DFT results

Q: What does r2SCAN give for tetragonal RuBa3O7 (1 0 1) (P4/mbm, tetragonal) (top layer O, then BaO)?
A: The vacuum work function is 4.5 eV.

Q: What does r2SCAN give for ScPtSi3 (P2/m)?
A: The principal EFG component V_zz at the Pt site is -14.2 ×10²¹ V/m² and the electric field gradient asymmetry η at the platinum nucleus is 0.22.